Computed values

TaNbAsP (Imm2), neutral P vacancy, 36-atom cell, from the pure elements by vdW-DF-cx (remark: doubtful: it includes the strain energy of another functional's geometry) → E_f 4.77 eV